Calculated properties

LAK on r2SCAN geometries run on amorphous In-Zn-O with In:Zn = 1:2, Zn atom (bonded to 4 O; 2.99 Å from the defect) at an O vacancy holding two H (charge +2; as one H on metal and a hydroxyl; the missing O was bonded to 2 In and 2 Zn; nearest metals In at 2.1 Å, Zn at 2.1 Å, Zn at 2.4 Å, In at 2.8 Å and Zn at 3.0 Å) (remark: such values missed their lab check; a learned potential made the glass) finished: quadrupole coupling C_Q of ⁶⁷Zn = 31.0 MHz
r2SCAN molecular dynamics run on WS2, recoiling W atom, 2H polytype, bonded to 6 S, 150-atom cell at 0 K, at r2SCAN+rVV10's lattice, kicked along [-1 0.73 0.27 -0.02], 55° from pointing at a bonded neighbour, on a line that passes 0.8 Å from the W atom 3.1 Å ahead, one trajectory after a recoil of 51.4 eV finished: kinetic energy of the struck atom (at 1058.75 fs) = 0.13 eV, kinetic energy of the struck atom (at 1586.44 fs) = 0.60 eV